| formula | space group | functional | remark | heat of formation [eV atom⁻¹] |
|---|---|---|---|---|
| NaZnGa8 | C2/m | LDA | doubtful: it includes the strain energy of another functional's geometry | -0.01 |
| BiSb$_3$Se$_2$Te$_4$ | #44 | BLYP | doubtful: it includes the strain energy of another functional's geometry | 0.13 |
| Ca$_2$HfO$_6$Sn | #38 | BLYP | - | -2.79 |
| Al$_2$NP | #164 | rev-vdW-DF2 | - | -0.38 |
| Mg3Se2Te | P3m1 | PBEsol | - | -1.07 |
| Pb2ZrTiO6 | P4/mmm | PBE | doubtful: it includes the strain energy of another functional's geometry | -2.36 |
| MgScSe₂I | I4̄m2 | PBE | - | -1.21 |
| Ge$_3$Si | #160 | LDA | doubtful: it includes the strain energy of another functional's geometry | 0.02 |
| Ba$_2$GaO$_6$Sb | #123 | WC | doubtful: it includes the strain energy of another functional's geometry | -2.25 |
| Cu$_4$O$_8$SiSn | #12 | PBEsol | - | -1.22 |
| O$_6$PbRu$_2$Sr | #121 | PBE | - | -1.40 |
| SiSn | #119 | LAK | - | 0.70 |
| Mg2Mn3AlS8 | R-3m | SevenNet-0 (machine-learned potential) | - | -0.87 |
| GePb$_3$Sn$_2$ | #44 | r²SCAN | - | 0.15 |
| FeMnPd$_6$ | #123 | PET-OMat-S (machine-learned potential) | - | -0.19 |
| AlNb4VN6 | P3m1 | MACE-MPA-0 (machine-learned potential) | - | -0.96 |
| tetragonal SrSnO3 | I4/mcm | MACE-MPA-0 (machine-learned potential) | - | -2.38 |
| Mg5CuO6 | Cmmm | PBEsol | - | -2.44 |
| P$_2$Te$_3$Ti$_3$ | #189 | r²SCAN | doubtful: it includes the strain energy of another functional's geometry | -0.35 |
| AlN$_3$Sc$_2$ | #164 | PBEsol | - | -1.80 |
| Sc3Ga2AlN6 | Cm | PBEsol | - | -1.27 |
| Ge$_3$Sb$_8$Si$_2$Sn | #6 | LDA | doubtful: it includes the strain energy of another functional's geometry | 0.27 |
| Ni$_3$PdSi$_4$ | #26 | PBE+rVV10L | doubtful: it includes the strain energy of another functional's geometry | -0.51 |
| CuGe$_2$ | #139 | LAK | doubtful: it includes the strain energy of another functional's geometry | 0.49 |
| MoSi$_6$Ta$_2$ | #139 | SCAN | doubtful: it includes the strain energy of another functional's geometry | -0.37 |
| perovskite mercury titanate | #167 | PBEsol | - | -1.96 |
| Pb2BiTaO6 | P4/mmm | r²SCAN | doubtful: it includes the strain energy of another functional's geometry | -1.67 |
| Hf$_3$O$_8$Sn | #47 | r²SCAN | doubtful: it includes the strain energy of another functional's geometry | -3.28 |
| CdO$_3$PbZn | #99 | r2SCAN+rVV10 | - | -1.11 |
| Fe2Si5 | P4/mmm | MACE-MPA-0 (machine-learned potential) | - | -0.26 |
| cubic potassium germanium triiodide | - | LDA | - | -1.14 |
| K2TaNbO6 | Fm-3m | MACE-MPA-0+D3(BJ) (machine-learned potential) | - | -2.77 |